First-principles data

| Formula | Space group | Case | Theory | Remark | Result |
|---|---|---|---|---|---|
| hafnium diboride | P6/mmm | substitutional Os impurity at the B site | r2SCAN meta-GGA | not checked against measurements; may not be converged with the cell's size | solution energy (against bulk Os and bulk B) 6.91 eV |
| AlOs | Pm-3m | substitutional K impurity at the Al site, chemical potentials bounded by the elemental phases or spontaneous vacancy formation, competing compounds not considered | optB86b-vdW on r2SCAN geometries | not checked against measurements | solution energy (Os-rich, K from bulk K) 7.26 eV; solution energy (Al-rich, K from bulk K) 8.00 eV |
| MoP | P-6m2 | Pd on Mo's site, rich limits set by the pure elements or spontaneous vacancies, ignoring other compounds | PBEsol on r2SCAN geometries | not checked against measurements | solution energy (Mo-rich, Pd from bulk Pd) 1.73 eV; solution energy (P-rich, Pd from bulk Pd) 0.21 eV |
| Y2O3 in non-crystalline form | - | one triplet O2 molecule, site of lowest insertion energy in one supercell, nearest atom of the unperturbed glass 1.74 Å from its center, tightest contact O–O 2.43 Å | r2SCAN+rVV10 | not checked against measurements; a learned potential made the glass; bonds of the glass change; the search can miss sites where the gas takes an electron or reacts; the gas is partly an ion, which semilocal DFT favours | solution energy (from the free gas, negative if bound) 0.41 eV; zero-point correction to the solution energy 0.04 eV |
| bismuth interstitial in amorphous Ta4N5 | - | starting positions at the largest voids, after relaxation, mean over sites | r2SCAN meta-GGA | not checked against measurements; a learned potential made the glass; an estimate, as the glass settled further at some sites | solution energy (against bulk Bi) 2.29 eV |
| yttrium interstitial in amorphous In2O3 | - | total charge +3, E_F halfway between the band edges, sample mean over cells with the metal at each cell's lowest-energy site | r2SCAN meta-GGA | not checked against measurements; a learned potential made the glass | solution energy (against bulk Y) -8.61 eV; solution energy (against a free Y atom) -12.72 eV |
| titanium monosilicide | Pnma | substitutional Ca impurity at the Si site | PBEsol on r2SCAN geometries | not checked against measurements | solution energy (against bulk Ca and bulk Si) 5.04 eV |
| TiSi2 | Cmcm | Nb on Ti's site | PBEsol on r2SCAN geometries | not checked against measurements | solution energy (against bulk Nb and bulk Ti) 0.43 eV |
| titanium silicocarbide | P63/mmc | substitutional Sb impurity at the Ti site, lowest-energy inequivalent site | RPBE on r2SCAN geometries | not checked against measurements | solution energy (against bulk Sb and bulk Ti) 5.45 eV |
| nickel interstitial in amorphous Al2SiO5 | - | q = 0, average of the lowest-energy sites of the cells | r2SCAN meta-GGA | not checked against measurements; a learned potential made the glass | solution energy (against bulk Ni) 2.36 eV; solution energy (against a free Ni atom) -2.23 eV |
| tungsten interstitial in amorphous TiO2 | - | total charge +6, E_F halfway between the band edges, sample mean over cells with the metal at each cell's lowest-energy site | DD-PBE0 on r2SCAN geometries | not checked against measurements; a learned potential made the glass | solution energy (against a free W atom) -13.87 eV |
| dititanium nitride | P42/mnm | substitutional Rh impurity at the N site, chemical potentials bounded by the elemental phases or spontaneous vacancy formation, competing compounds not considered | PBEsol on r2SCAN geometries | not checked against measurements | solution energy (Ti-rich, Rh from bulk Rh) 2.72 eV; solution energy (N-rich, Rh from bulk Rh) 7.14 eV |
| Ta5N6 | P63/mcm | substitutional Rh impurity at the Ta site, lowest-energy inequivalent site | RPBE on r2SCAN geometries | not checked against measurements | solution energy (against bulk Rh and bulk Ta) 3.05 eV |
| GeSe2 in non-crystalline form | - | one Cl2 molecule, most stable site in a single supercell, center 3.35 Å from the nearest unperturbed host atom, shortest guest–host distance d(Cl–Se) = 2.66 Å | rev-vdW-DF2 on r2SCAN+rVV10 geometries | not checked against measurements; a learned potential made the glass; for the intact gas, which may also react with the glass; the gas is partly an ion, which semilocal DFT favours | solution energy (from the free gas, negative if bound) -0.64 eV |
| an extra La atom in amorphous Nb2O5 | - | charge +3, Fermi level at mid-gap, mean over cells' lowest sites | PBEsol on r2SCAN geometries | not checked against measurements; a learned potential made the glass; the glass settled further in some cells | solution energy (against bulk La) -8.19 eV; solution energy (against a free La atom) -12.93 eV |
| x = 1.75 composition of a-SiOₓ modeled by Si40O70 | - | one NH3 molecule, most stable site in a single supercell, center 2.44 Å from the nearest unperturbed host atom, shortest guest–host distance d(N–Si) = 2.13 Å | r2SCAN+rVV10 | not checked against measurements; the glass is a bond-switching model | solution energy (from the free gas, negative if bound) -0.74 eV; zero-point correction to the solution energy 0.14 eV |
| TaN | P-62m | S trapped at a vacancy of N, S next to 5 Ta and 2 N, including the vacancy's formation, S taken from S2 gas, removed N referred to the pure element | PBEsol on rescaled r2SCAN geometries | not checked against measurements | solution energy (without zero-point energy) 3.33 eV; solution energy (with zero-point energy from r2SCAN) 3.40 eV |
| ScAl | Pm-3m | V on Al's site, rich limits set by the pure elements or spontaneous vacancies, ignoring other compounds | PBEsol on r2SCAN geometries | not checked against measurements | solution energy (Sc-rich, V from bulk V) -0.03 eV; solution energy (Al-rich, V from bulk V) 0.90 eV |
| amorphous As2Se3 | - | one H2 molecule, at one cell's lowest site, centred 3.09 Å from the nearest atom of the undisturbed glass, closest contact H to Se 2.98 Å | r2SCAN on r2SCAN+rVV10 geometries | not checked against measurements; a learned potential made the glass | solution energy (from the free gas, negative if bound) -0.01 eV |
| rhodium silicide | Pnma | substitutional In impurity at the Rh site, chemical potentials bounded by the elemental phases or spontaneous vacancy formation, competing compounds not considered | RPBE on r2SCAN geometries | not checked against measurements | solution energy (Rh-rich, In from bulk In) 3.01 eV; solution energy (Si-rich, In from bulk In) 1.43 eV |
| LaAlO3 in non-crystalline form | - | one Ar atom, most stable site in a single supercell, center 2.21 Å from the nearest unperturbed host atom, shortest guest–host distance d(Ar–O) = 2.76 Å | PBE0-D3(BJ) on r2SCAN+rVV10 geometries | not checked against measurements; a learned potential made the glass; bonds of the glass change | solution energy (from the free gas, negative if bound) 1.08 eV |
| gallium interstitial in amorphous Ti47N33O20 | - | starting positions at the largest voids, after relaxation, mean over sites | r2SCAN meta-GGA | not checked against measurements; a learned potential made the glass; the glass settled further at some sites | solution energy (against bulk Ga) 1.50 eV |
| NbSi2 | P6222 | B trapped at a vacancy of Si, B next to 7 Si and 5 Nb, including the vacancy's formation, B taken from α-rhombohedral B, removed Si referred to the pure element | r2SCAN meta-GGA | not checked against measurements | solution energy (without zero-point energy) 1.65 eV |
| amorphous MgSiO3 | - | one H2O molecule, at one cell's lowest site, centred 1.61 Å from the nearest atom of the undisturbed glass, closest contact H to O 1.29 Å | r2SCAN+rVV10 | not checked against measurements; a learned potential made the glass; bonds of the glass change; for the intact gas, which may also react with the glass | solution energy (from the free gas, negative if bound) -1.58 eV; zero-point correction to the solution energy 0.08 eV |
| HfN | Fm-3m | Sc on Hf's site, rich limits set by the pure elements or spontaneous vacancies, ignoring other compounds | PBEsol on r2SCAN geometries | not checked against measurements | solution energy (Hf-rich, Sc from bulk Sc) -1.19 eV; solution energy (N-rich, Sc from bulk Sc) -3.08 eV |
| trimolybdenum silicide | Pm-3n | substitutional vanadium impurity at the Si site | PBEsol on r2SCAN geometries | not checked against measurements | solution energy (against bulk V and bulk Si) 1.70 eV |
| Ti5Si3 | P63/mcm | K on Ti's site, the lowest of the inequivalent sites, rich limits set by the pure elements or spontaneous vacancies, ignoring other compounds | optB86b-vdW on r2SCAN geometries | not checked against measurements | solution energy (Ti-rich, K from bulk K) 4.94 eV; solution energy (Si-rich, K from bulk K) 3.70 eV |
| tungsten interstitial in amorphous Si4O5N2 | - | total charge +3, E_F halfway between the band edges, sample mean over cells with the metal at each cell's lowest-energy site | r2SCAN meta-GGA | not checked against measurements; a learned potential made the glass | solution energy (against bulk W) 8.33 eV; solution energy (against a free W atom) 0.40 eV |
| AlIr | Pm-3m | substitutional Mo impurity at the Ir site | r2SCAN meta-GGA | not checked against measurements; the ideal crystal is unstable in this method; may not be converged with the cell's size | solution energy (against bulk Mo and bulk Ir) 1.22 eV |
| TaTiN2 | I41/amd | substitutional Si impurity at the N site, atomically ordered alloy | PBEsol on r2SCAN geometries | not checked against measurements | solution energy (against bulk Si and N2) 6.34 eV |
| Al3Ni2 | P-3m1 | substitutional Hf impurity at the Al site, most favorable crystallographically distinct site, rich conditions limited only by the pure elements or spontaneous vacancies, no other intermetallics or compounds included | RPBE on r2SCAN geometries | not checked against measurements | solution energy (Ni-rich, Hf from bulk Hf) -0.04 eV; solution energy (Al-rich, Hf from bulk Hf) 0.95 eV |
| nickel monosilicide | Pnma | substitutional Ca impurity at the Ni site, chemical potentials bounded by the elemental phases or spontaneous vacancy formation, competing compounds not considered | r2SCAN meta-GGA | not checked against measurements | solution energy (Ni-rich, Ca from bulk Ca) 4.30 eV; solution energy (Si-rich, Ca from bulk Ca) 3.35 eV |